DFT results

formula	space group	observed	method	enthalpy of formation [eV/atom]
ScPd2Ge	Fm-3m	-	DFT (PBEsol)	-0.82
ScCoH6	R-3m, no. 166	-	r2SCAN meta-GGA	-0.25
KAgS	Cmcm, no. 63	-	r2SCANh	-0.82
Ba6SrYb2Al6O18	Pnnm	-	r2SCAN meta-GGA	-3.17
KGaSb4	Pnma, no. 62	-	r2SCAN+rVV10	-0.31
Na2CaCrRe2B9P15	Cm, no. 8	-	HSE06 hybrid DFT	-0.45
Ta13Nb2	P42/mnm, no. 136	-	DFT (PBEsol)	0.02
orthorhombic Ba2SiO4	-	formation enthalpy -544.8 kcal/mol	r2SCAN0	-3.31
CaIn2SnN4	Pmn21	-	r2SCAN meta-GGA	-0.33
ZnCN2	R-3m	-	r2SCAN+rVV10	-0.14
Bi2AsTe2SI3	P3m1, no. 156	-	rev-vdW-DF2	-0.28
Pt3Zn2Ga	Pmmm, no. 47	-	optB86b-vdW	-0.55
NaTiOF3	P21/c	-	HSEsol	-3.32
AcCrO3	Pm-3m, no. 221	-	r2SCAN meta-GGA	-3.19
Zn2PdO3	P42/mmc, no. 131	-	r2SCAN meta-GGA	-1.26
Ge3Te2Se	P3m1, no. 156	-	r2SCAN+rVV10	-0.08
LiSr2AlSn2	Ibam, no. 72	-	DFT (PBEsol)	-0.57
WRu2Zn	Fm-3m, no. 225	-	HSE06 hybrid DFT	-0.26
Ag6Al7O12	P-31m, no. 162	-	r2SCAN meta-GGA	-2.29
BaPt2Cu	R-3m, no. 166	-	r2SCAN meta-GGA	-0.56
WRh2	Pnma, no. 62	-	r2SCAN meta-GGA	-0.26
double perovskite Eu2HoTaO6	-	-	r2SCAN meta-GGA	-3.46
MgBeSe2	I-42d, no. 122	-	HSE06 hybrid DFT	-1.13
Cs5RbIn2Bi2As2	C2, no. 5	-	r2SCAN+rVV10	-0.57
Li2NiGa3	P-3m1	-	r2SCAN meta-GGA	-0.29
LiAlGe2Si5As2	P3m1, no. 156	-	r2SCAN meta-GGA	-0.19
Ti9Ge2N8	P-3m1, no. 164	-	r2SCAN meta-GGA	-1.68
Ge2SbAsSe2	P3m1	-	r2SCAN+rVV10	-0.13
PbHfO3	I4/m, no. 87	-	r2SCAN meta-GGA	-2.69
NiBe3	P3m1	-	r2SCAN meta-GGA	-0.27
BaInO3	Pm-3m, no. 221	-	r2SCAN meta-GGA	-2.01
SrPbSe2	R-3m, no. 166	-	r2SCAN+rVV10	-1.51